Task: estimate the MS-B86bl result for Pt5Au in P4/mmm.
Answer: mean atomic volume 15.3 Å³ per atom